DFT results

DFT (r2SCAN) run on Cs2SrV2O7 in C2/c finished: hole effective mass at 2° from the a axis = 5.9 m_e, b-axis hole mass mh,b = 6.7 m_e